First-principles data

- AlHfIrOs (#216): PBEsol incompressibility 243 GPa
- O₃S₃W₂ (#12): PBEsol incompressibility 46 GPa
- MoNbSi (#189): PET-OMAD-S (machine-learned potential) incompressibility 203 GPa
- MoN₃Ta₂ (#190): PBEsol incompressibility 322 GPa
- Cu₂NS₈Sb (#5): HSE06+D3(BJ) incompressibility 21 GPa
- Au₃NbSSe₂Te (#8): HISS incompressibility 33 GPa
- NiO2F (C2221): PET-OMat-S (machine-learned potential) incompressibility 66 GPa
- AlAu₂Ti (#194): PBEsol incompressibility 153 GPa
- In₂Ir (#12): PBEsol incompressibility 110 GPa
- Hf₃P₄ (#220): PET-OMat-S (machine-learned potential) incompressibility 132 GPa
- Al₅CuTi₄ (#187): EAM (force field) incompressibility 74 GPa
- HfNbCAl (P63mc): MACE-MPA-0 (machine-learned potential) incompressibility 154 GPa